Calculated properties

We ran r²SCAN on ThCr2Si2-type Rh2BaAs2 and found that its √⟨u²⟩ per Cartesian component for Ba at 298 K is 0.106 Å, its √⟨u²⟩ per Cartesian component for Rh at 298 K is 0.082 Å and its √⟨u²⟩ per Cartesian component for As at 298 K is 0.086 Å. When Rh2MnTe2Se2 in C2/m is calculated with r²SCAN, the √⟨u²⟩ per Cartesian component for Mn at 298 K is 0.111 Å, the √⟨u²⟩ per Cartesian component for Rh at 298 K is 0.079 Å, the √⟨u²⟩ per Cartesian component for Te at 298 K is 0.083 Å and the √⟨u²⟩ per Cartesian component for Se at 298 K is 0.087 Å. We ran r²SCAN on ZrO2 in Pnma and found that its √⟨u²⟩ per Cartesian component for Zr at 298 K is 0.056 Å and its √⟨u²⟩ per Cartesian component for O at 298 K is 0.069 Å. We ran r²SCAN on 4M-YSeF and found that its √⟨u²⟩ per Cartesian component for Y at 298 K is 0.092 Å, its √⟨u²⟩ per Cartesian component for Se at 298 K is 0.097 Å and its √⟨u²⟩ per Cartesian component for F at 298 K is 0.125 Å. We ran r²SCAN on Nd(HCO2)3 in R3m and found that its √⟨u²⟩ per Cartesian component for Nd at 298 K is 0.075 Å, its √⟨u²⟩ per Cartesian component for H at 298 K is 0.209 Å, its √⟨u²⟩ per Cartesian component for C at 298 K is 0.108 Å and its √⟨u²⟩ per Cartesian component for O at 298 K is 0.116 Å. We ran r2SCAN+rVV10 on ordered Hg0.5Cd0.5Se in P3m1 and found that its √⟨u²⟩ per Cartesian component for Hg at 298 K is 0.215 Å, its √⟨u²⟩ per Cartesian component for Cd at 298 K is 0.160 Å and its √⟨u²⟩ per Cartesian component for Se at 298 K is 0.150 Å. When Zn3In2Te6 in R3 is calculated with r2SCAN+rVV10, the √⟨u²⟩ per Cartesian component for Zn at 298 K is 0.133 Å, the √⟨u²⟩ per Cartesian component for In at 298 K is 0.125 Å and the √⟨u²⟩ per Cartesian component for Te at 298 K is 0.117 Å. When MoO2 in R3m is calculated with r2SCAN+U+rVV10, the √⟨u²⟩ per Cartesian component for Mo at 298 K is 0.056 Å and the √⟨u²⟩ per Cartesian component for O at 298 K is 0.070 Å. We ran r²SCAN on L12 Pt3Mn in Pm-3m and found that its √⟨u²⟩ per Cartesian component for Mn at 298 K is 0.069 Å and its √⟨u²⟩ per Cartesian component for Pt at 298 K is 0.062 Å. We ran r²SCAN on Mg3CdS4 in P-43m and found that its √⟨u²⟩ per Cartesian component for Mg at 298 K is 0.116 Å, its √⟨u²⟩ per Cartesian component for Cd at 298 K is 0.124 Å and its √⟨u²⟩ per Cartesian component for S at 298 K is 0.110 Å. When SnP2O6F2 in P-3 is calculated with r2SCAN+rVV10, the √⟨u²⟩ per Cartesian component for Sn at 298 K is 0.085 Å, the √⟨u²⟩ per Cartesian component for P at 298 K is 0.086 Å, the √⟨u²⟩ per Cartesian component for O at 298 K is 0.108 Å and the √⟨u²⟩ per Cartesian component for F at 298 K is 0.128 Å. When Y2CS in R-3m is calculated with r²SCAN, the √⟨u²⟩ per Cartesian component for Y at 298 K is 0.066 Å, the √⟨u²⟩ per Cartesian component for C at 298 K is 0.078 Å and the √⟨u²⟩ per Cartesian component for S at 298 K is 0.071 Å.